| Crystal | Symmetry | System | Functional | Remark | Result |
|---|---|---|---|---|---|
| W | Pm-3n, no. 223 | Co diffusing interstitially | r2SCAN meta-GGA | not checked against measurements; activation energies built on it missed their lab check | E_m (3D) 0.62 eV |
| AlCl(PH3)⁺ formation from gas-phase AlCl2(PH3) (e⁻ + AlCl2(PH3) → AlCl(PH3)⁺ + Cl + 2e⁻) | - | - | r2SCAN-D4//ωB97X-D3(BJ) | not checked against measurements | 0 K thermochemical limit for the reaction 11.07 eV |
| amorphous 2:1:1 indium-gallium-zinc oxide | - | Zn atom (bonded to 5 O; to 4 O without the defect; 3.40 Å from the defect) at an O vacancy (charge +2; the missing O was bonded to 2 In and 1 Zn; nearest metals In at 2.2 Å, Zn at 2.4 Å, In at 2.4 Å, In at 3.1 Å and Zn at 3.2 Å) | LAK on r2SCAN geometries | such values missed their lab check; a learned potential made the glass | C_Q(⁶⁷Zn) -24.7 MHz |
| β-ZrF4(100) with one extra ZrF4 unit | - | reaction Zr* + F* + Hhfac(g) → Zr(hfac)* + HF(g) at the added Zr atom (originally bonded to 6 F), 1.54 nm² surface cell | RPBE//r2SCAN+rVV10 | not checked against measurements | energy of reaction for ligand uptake 0.30 eV |
| the reaction MoO(Cp)* → MoO* + (Cp)* on Mo(110) | - | - | r2SCAN+rVV10//rev-vdW-DF2 | this method puts whole depositions too far uphill | reaction energy for separately adsorbed reactants and products 0.33 eV |
| the gas-phase dissociative ionization e⁻ + ZrCl4(NMe3) → ZrCl3(NMe3)⁺ + Cl + 2 e⁻ | - | - | PBE0-D3(BJ)//ωB97X-D3(BJ) | not checked against measurements | 0 K thermochemical limit for the reaction 10.37 eV |
| initially clean wurtzite ZnO(10-10) surface after adsorption of 4.5 HCl molecules per nm² | - | reaction HCl(g) → HCl(surface, split or whole), 1.34 nm² surface cell | rev-vdW-DF2//r2SCAN+rVV10 | not checked against measurements | coverage-averaged reaction energy, 0 → this coverage -2.04 eV; average reaction energy from 3.0 per nm² to this coverage -1.97 eV |
| CoSi2(100) slab | Fm-3m, no. 225 | fluorite-type structure, 15.9 Å slab, relaxed in the 1×1 cell, cut between atomic planes 1.33 Å apart, with Co outermost on one side and Si on the other, on the side cut with Si outermost, for the Co atom 1.29 Å below the outermost atom | r2SCAN meta-GGA | r2SCAN probably overstates the clean faces' magnetism | vertical shift from the bulk lattice site (positive towards the vacuum) 0.01 angstrom; in-plane shift Δr_∥ from the bulk lattice site 0.00 angstrom; q_Bader -1.19 e; shortest Co-Si interatomic distance 2.278 angstrom; on-site magnetic moment m 0.00 μB |
| amorphous Ga2O3 | - | Ga atom (bonded to 4 O; to 5 O without the defect; 2.95 Å from the defect) at an O vacancy (charge 0; the missing O was bonded to 3 Ga; nearest metals Ga at 1.3 Å, Ga at 1.7 Å, Ga at 3.0 Å, Ga at 3.2 Å and Ga at 3.3 Å) | LAK on r2SCAN geometries | such values missed their lab check; a learned potential made the glass; includes a lasting rearrangement of the glass | gallium-71 quadrupolar coupling C_Q 19.2 MHz |
| reaction MoH2Cp2* → MoH2(cyclo[CCHCHCHCH])(Cp)* + H* on Si-terminated tetragonal MoSi2(112) precovered with 15.7 Si per nm² | - | surface cell area 1.65 nm² | rev-vdW-DF2 | this method missed its lab check on clean surfaces' barriers; the barrier may be far too high, as the path may not begin at the reactant's lowest pose; the surface itself rearranges; the layer rearranges into a lower form than its reference; the search may have missed a lower arrangement of the layer; the layer is metastable; the clean surface's value is doubtful; it binds differently on the clean surface | E_TS(covered) − E_TS(clean), both relative to the gas phase 0.40 eV |
| gas-phase dissociative electron attachment e⁻ + Hdmae → dmae + H⁻ | - | parent molecule: 2-dimethylaminoethanol, dmae: 2-dimethylaminoethoxyl radical | ωB97M-V//ωB97X-D3(BJ) | not checked against measurements | 0 K thermochemical limit for the reaction 3.64 eV |
| dissociation step *OCCHCO → *CHCO + *CO on the (10-11) facet of Ru | - | - | r2SCAN+rVV10//rev-vdW-DF2 | the same calculation in rev-vdW-DF2 missed its lab check | transition-state energy relative to the adsorbed reactant 1.06 eV |
| beta-Si3N4 | - | Hf-vacancy pair (Hf_Si–V_N), charge +1, on the N site with 3 Si at 1.73 Å, atom: Si with 3 N at 1.71 to 1.78 Å, 1.8 Å from the defect | r2SCAN meta-GGA | the vacancy's electrons may be shared out unevenly | QTAIM atomic charge of Si in the ground state 2.30 e; shift in the QTAIM atomic charge of Si from its value in the defect-free crystal -0.78 e |
| Ge | Fd-3m, no. 227 | (111) CTB, ε_xx = ε_yy = −2%, with x and y in the plane | r2SCAN meta-GGA | not checked against measurements | fault energy per unit area 25.3 mJ/m² |
| amorphous InGaZnO4 | - | In atom (neighbours O at 2.07, 2.11, 2.14, 2.17 and 2.20 Å; nearest metal Zn at 3.06 Å; 2.31 Å from the defect) at an O vacancy (charge +2; the missing O was bonded to 2 In, 1 Ga and 1 Zn; nearest metals In at 2.3 Å, Zn at 2.4 Å, In at 2.5 Å, Ga at 2.8 Å and Zn at 3.3 Å) | r2SCAN meta-GGA | not checked against measurements; a learned potential made the glass; without the cell's charged background, about 0.2 eV higher per unit of positive charge; with the core hole its sign may differ | initial-state In 1s core-level shift (CLS) from the mean In binding energy in the defect-free film 0.52 eV; In 1s binding energy shift in the initial-state approximation, relative to the same atom without the defect 0.51 eV |
| free pair of neutral argon and strontium atoms | - | lowest electronic state found, relative to the separated-atom limit | scalar-relativistic MP2 | not checked against measurements | V(r = 0.9 Å) 209.5 eV; V(r = 1 Å) 141.9 eV; V(r = 1.2 Å) 70.27 eV; V(r = 1.3 Å) 49.90 eV; V(r = 1.4 Å) 35.76 eV; V(r = 1.5 Å) 25.79 eV |
| Ir(111), with a quarter layer of O in fcc hollows (2×2) | - | Si atom (bonded to O and 3 C) of intact adsorbed SiMe3(OMe), coverage 0.98 per nm² | r2SCAN ΔSCF on r2SCAN+rVV10 geometries | its lab check passed, but had no case like this; a bond of the surface opens | binding energy E_b of the silicon 2p3/2 level with respect to the Fermi energy after calibration to one experimental line 100.61 eV |
| the gas-phase dissociative ionization e⁻ + YCl3(NH3) → YCl3⁺ + NH3 + 2 e⁻ | - | - | B2GP-PLYP-D3(BJ)//ωB97X-D3(BJ) | not checked against measurements | 0 K thermochemical limit for the reaction 12.12 eV |
| dried amorphous SiO2, with strained, exposed Si and 1.4 free OH per nm² | - | Cl atom (bonded to Al; one of 3 alike) of intact adsorbed AlCl3, coverage 0.69 per nm² | HSE06 ΔSCF on r2SCAN+rVV10 geometries | not checked against measurements; one small patch, and a learned potential made the glass; the surface is metastable, as it has a lower form; at best metastable, as a reacted form is lower | Cl 2p3/2 binding energy minus that of Cl bonded to Al in gaseous AlCl3 -1.91 eV |
| reaction CH2C* → CH2* + C* on Si-terminated TiSi(210) (axes b < c < a) | - | - | RPBE//rev-vdW-DF2 | not checked against measurements; the surface itself rearranges | reaction energy for separately adsorbed reactants and products 0.83 eV |
| gaseous SbH⁺ | - | doublet, cation of: antimony monohydride | ωB97X-D3(BJ) | - | zero-point energy 0.127 eV; vibrational constant ω_e 2054 cm^-1 |
| anatase TiO2 with 2 V for Ti and 2 N for O in 8 formula units | - | lowest arrangement found, stress-free, space group P21 | r2SCAN+rVV10 | not checked against measurements | fraction of O character at the bottom of the conduction band 0.06 |
| second transition state in the aqueous cleavage of the B-O bond of [BF(OH)2-OH]⁻ by HF | - | 3 further explicit waters, etchant at 1 mol/L, dissociative path; at this point: B-F forms | B3LYP-D4/C-PCM | - | internuclear distance of the scissile B–O bond to the leaving group 3.695 angstrom; abs(ν_imag) 136 cm^-1; B-F distance (forming bond) 2.182 angstrom; bond angle between the attacking and departing groups 43 ° |
| single Ag atom on free-standing monolayer 1H-MoS2 with a V_MoS3 vacancy complex (one Mo and three neighbouring S, cut from the upper face) | - | adatom arriving from the upper side, at its relaxed position | r2SCAN+rVV10 | this method missed its lab check | out-of-plane position relative to the sheet center plane 1.58 angstrom |